DFT results

A Bi dopant on a Sb site in SnCsSb in P63mc (1 in every 8 substituted) was studied in PBEsol+D3(BJ) (remark: doubtful: it includes the strain energy of another functional's geometry), where its substitution energy equals 0.20 eV.